We ran PET-OMat-S (machine-learned potential) on trigonal AsBrHg2 in P3m1, #156 and found that its ΔE_f is -0.17 eV atom⁻¹.
When rhombohedral Ca2N in R-3m, #166 is calculated with LDA (remark: doubtful: it includes the strain energy of another functional's geometry), the ΔE_f is -1.02 eV atom⁻¹.
When monoclinic Li2NbO6Ta in C2, #5 is calculated with PBE (remark: doubtful: it includes the strain energy of another functional's geometry), the ΔE_f is -2.62 eV atom⁻¹.
When hexagonal NbSbSe4 in P-6m2, #187 is calculated with rVV10, the ΔE_f is -0.32 eV atom⁻¹.
We ran LDA on rocksalt CTa in Fm-3m, #225 and found that its ΔE_f is -0.74 eV atom⁻¹. As measured, it has a formation enthalpy of -143.1 kJ/mol (cubic, 298 K).
When ThBiSe in P4/nmm is calculated with SevenNet-l3i5 (machine-learned potential), the ΔE_f is -1.07 eV atom⁻¹.
When cubic Cd4KLa in F-43m, #216 is calculated with AM05 (remark: doubtful: it includes the strain energy of another functional's geometry), the ΔE_f is -0.12 eV atom⁻¹.
When orthorhombic GeSi in Imm2, #44 is calculated with PET-MAD-S 1.6 (machine-learned potential), the ΔE_f is 0.00 eV atom⁻¹.